{"compound": "CaHgAsCl", "space_group": "R-3m", "method": "r²SCAN+D3(BJ)", "density [g/cm³]": 5.916, "mean distance to the closest neighbouring atom [Å]": 2.731, "lattice parameter along the a axis [Å]": 4.389, "length of lattice vector c [Å]": 35.44, "mean distance d_avg of the 4 nearest atoms from the Hg site [Å]": 2.751}
{"compound": "monoclinic Cd2Br5Cl", "space_group": "C2", "method": "PBEsol", "density [g/cm³]": 3.818, "mean distance to the closest neighbouring atom [Å]": 2.532, "lattice parameter along the a axis [Å]": 12.03, "lattice parameter b [Å]": 6.126, "length of lattice vector c [Å]": 9.300, "β (conventional cell) [°]": 123.2}
{"compound": "monoclinic Sn2HgPb3S6", "space_group": "C2/m", "method": "PBEsol", "density [g/cm³]": 7.043, "mean distance to the closest neighbouring atom [Å]": 2.691, "lattice parameter along the a axis [Å]": 17.77, "lattice parameter b [Å]": 4.160, "length of lattice vector c [Å]": 8.301, "β (conventional cell) [°]": 105.9}
{"compound": "orthorhombic Ru5V", "space_group": "Cmmm", "method": "PBEsol", "density [g/cm³]": 11.55, "mean distance to the closest neighbouring atom [Å]": 2.642, "lattice parameter along the a axis [Å]": 3.749, "lattice parameter b [Å]": 11.39, "length of lattice vector c [Å]": 3.747, "mean distance d_avg of the 12 nearest atoms from the Ru site [Å]": 2.660}
{"compound": "rhombohedral PtIr", "space_group": "R-3m", "method": "r2SCAN", "density [g/cm³]": 21.80, "mean distance to the closest neighbouring atom [Å]": 2.702, "lattice parameter along the a axis [Å]": 2.753, "length of lattice vector c [Å]": 26.97, "mean distance d_avg of the 12 nearest atoms from the Ir site [Å]": 2.731}
{"compound": "monoclinic Pt2TiS2Se4", "space_group": "C2/m", "method": "r²SCAN+D3(BJ)", "density [g/cm³]": 7.179, "mean distance to the closest neighbouring atom [Å]": 2.461, "lattice parameter along the a axis [Å]": 13.18, "lattice parameter b [Å]": 3.610, "length of lattice vector c [Å]": 8.221, "β (conventional cell) [°]": 104.6}
{"compound": "rhombohedral GaNiPtLa", "space_group": "R3m", "method": "r2SCAN", "density [g/cm³]": 9.720, "mean distance to the closest neighbouring atom [Å]": 2.626, "lattice parameter along the a axis [Å]": 4.271, "length of lattice vector c [Å]": 15.00, "mean distance d_avg of the 6 nearest atoms from the Ga site [Å]": 2.522}
{"compound": "trigonal Ga2Au2ScBa", "space_group": "P-3m1", "method": "r2SCAN", "density [g/cm³]": 8.571, "mean distance to the closest neighbouring atom [Å]": 2.834, "lattice parameter along the a axis [Å]": 4.521, "length of lattice vector c [Å]": 7.834, "mean distance d_avg of the 14 nearest atoms from the Ba site [Å]": 3.658}
{"compound": "orthorhombic Ga4InAlP2As4", "space_group": "C222", "method": "HSE06", "density [g/cm³]": 4.731, "mean distance to the closest neighbouring atom [Å]": 2.437, "lattice parameter along the a axis [Å]": 5.672, "lattice parameter b [Å]": 17.07, "length of lattice vector c [Å]": 5.671, "mean interatomic distance between indium and its 4 nearest neighbouring atoms [Å]": 2.593}
{"compound": "cubic IrScMgGe", "space_group": "F-43m", "method": "r2SCAN", "density [g/cm³]": 8.692, "mean distance to the closest neighbouring atom [Å]": 2.747, "lattice parameter along the a axis [Å]": 6.344, "mean distance d_avg of the 8 nearest atoms from the Ge site [Å]": 2.747}
{"compound": "trigonal Hf2SSe2Te", "space_group": "P3m1", "method": "r²SCAN+rVV10", "density [g/cm³]": 7.233, "mean distance to the closest neighbouring atom [Å]": 2.662, "lattice parameter along the a axis [Å]": 3.769, "length of lattice vector c [Å]": 12.59, "average distance from the Hf site to its first coordination shell [Å]": 2.631}
{"compound": "LuHfNO2", "space_group": "I212121", "method": "HSE06", "density [g/cm³]": 10.40, "mean distance to the closest neighbouring atom [Å]": 2.120, "lattice parameter along the a axis [Å]": 5.557, "lattice parameter b [Å]": 5.731, "length of lattice vector c [Å]": 8.008, "mean distance d_avg of the 5 nearest atoms from the Lu site [Å]": 2.286}